Crystal & Symmetry & System & Theory & Remark & Result \\
\hline
amorphous oxide with a metal composition of In:Ga:Zn = 1:4:1 & - & O atom (neighbours Ga at 1.97 Å (which has 4 O), Zn at 2.00 Å (5 O), Ga at 2.04 Å (5 O), In at 2.16 Å (6 O); H at 2.25 Å; 2.25 Å from the defect) at interstitial H (charge -1; as H on metal; nearest metals Ga at 1.6 Å, Ga at 1.8 Å, Zn at 2.8 Å, Ga at 3.1 Å and In at 3.2 Å) & HSE06 on r2SCAN geometries & such values missed their lab check; a learned potential made the glass; usually not the lowest form at this charge & ¹⁷O quadrupolar coupling constant C_Q 3.23 MHz; electric field gradient asymmetry parameter 0.37 \\
MoP & P6̄m2 & free-standing 1.13 nm thick (11-20) film, 7 atomic layers, with 5.6 H atoms/nm² adsorbed in an ordered layer on the top face, 300 K, current along [1-100] & DFT (r2SCAN) & not checked against measurements; magnetic here, unlike the bulk, perhaps spuriously; functionals differ widely on its moments & Sharvin conductance per width G_Sh/W at a Fermi-level offset of -0.2 eV 4.59 G₀/nm; Sharvin conductance per width G_Sh/W at a Fermi-level offset of -0.1 eV 4.24 G₀/nm; Sharvin conductance per width G_Sh/W at a Fermi-level offset of +0.1 eV 3.59 G₀/nm; Sharvin conductance per width G_Sh/W at a Fermi-level offset of +0.2 eV 3.41 G₀/nm \\
reaction AlH(CH3)2* → Al(CH3)2* + H* on Al-terminated RuAl(100) precovered with 1.9 dmbd per nm² & - & 1.61 nm² cell, dmbd: 2,3-dimethylbutadiene & r2SCAN+rVV10//rev-vdW-DF2 & the same calculation in rev-vdW-DF2 missed its lab check on clean surfaces' barriers & activation energy from the adsorbed reactant 1.33 eV; apparent activation energy relative to the gas-phase reactant -0.69 eV \\
cross-layer Te_SV_S complex in suspended monolayer 2H-WS₂ & - & - & hybrid DFT (HSE06) & such sites, shapes and spins missed their lab check & total spin magnetisation (q = 0) 0.0 μB; shortest Te–W interatomic distance at charge 0 2.69 angstrom; Bader (QTAIM) charge of the Te atom, q = 0 -0.18 e; total spin magnetisation (q = -1) 1 μB; shortest Te–W interatomic distance at charge -1 2.69 angstrom; Bader (QTAIM) charge of the Te atom, q = -1 -0.26 e \\
initially bare Al(110), then modified (added Br: 2.2 per nm²) & - & recoil ejection of AlBr from the surface, kick along the outward normal to the group AlBr as a whole, which has 7 Al-Al bonds to the surface and whose Al lies 2.31 Å below the highest atom, 0.90 nm² cell at 0 K, one trajectory after a recoil of 2.786 eV & r2SCAN molecular dynamics & - & Δr_max of the slab atoms as the ejected AlBr comes clear 0.18 angstrom \\
a-In-Zn-O (cation ratio In:Zn = 5:1) & - & O atom (bonded to 4 In; 3.45 Å from the defect) at an O vacancy holding one H (charge +1; as H on metal; the missing O was bonded to 3 In; nearest metals In at 1.9 Å, In at 2.0 Å, In at 2.1 Å, Zn at 3.5 Å and In at 3.5 Å) & DFT (r2SCAN) & not checked against measurements; a learned potential made the glass; without the cell's charged background, about 0.2 eV higher per unit of positive charge; with the core hole its sign may differ & O 1s binding energy shift in the initial-state approximation, relative to the O mean in the pristine film 0.00 eV; initial-state contribution to the O 1s binding energy shift, referenced to the same atom with no defect present -0.24 eV \\
amorphous oxide with a metal composition of In:Ga:Zn = 3:2:1 & - & O atom (neighbours Ga at 1.84 Å (which has 4 O), Zn at 1.91 Å (4 O), Zn at 1.92 Å (5 O)), defect-free, quenched sample 4, 1 eV broadening, energy scale calibrated to ZnO's measured peak & r2SCAN with a full core hole & such values missed their lab check; a learned potential made the glass & O K-edge absorption onset at a cross section of 0.25 Mb 532.19 eV; O K-edge XAS intensity-weighted average energy (IWAE, 528–548 eV) 538.63 eV; energy position of peak 1 of 3 in the O K-edge X-ray absorption near-edge structure 534.7 eV; O K-edge absorption peak energy (2nd of 3 peaks) 537.7 eV; oxygen K-edge NEXAFS peak position (3rd peak out of 3) 542.7 eV \\
fluorinated anatase TiO₂(101) surface bearing 10.3 F per nm² & - & reaction Ti* + F* + SiH4(g) → TiH* + SiH3F(g) at a top Ti atom (originally bonded to 4 O and 2 F), 1.16 nm² cell & RPBE//r2SCAN+rVV10 & not checked against measurements; a state may be metastable & reaction energy of the ligand's uptake 0.56 eV \\